[DFT-PBEsol] B₄InPSb₄ (#82): lowest zone-center optical phonon frequency (negative if imaginary) = 86.35 1/cm
[r²SCAN+D3(BJ)-ATM] C₂N₂O₆Se₂ (#15): lowest zone-center optical phonon frequency (negative if imaginary) = 35.50 1/cm, average electronic part of the relative permittivity = 2.925, n_avg (long-wavelength limit, mean over directions) = 1.710